Computed values

With OFR2, we obtain for indium replacing germanium (In_Ge) in ThFe2Ge2 (space group #139) (1-in-10 replacement) a N(E) within ~0.4 eV of EF of 0.796 states/eV per atom.
With DFT-HSE06, we obtain for rhodium replacing platinum (Rh_Pt) in L10 CoPt (space group #123) (1-in-16 replacement) (remark: doubtful: it relaxed to a cell whose proportions differ from the given one's by over 8%) an energy of substitution of 0.37 eV.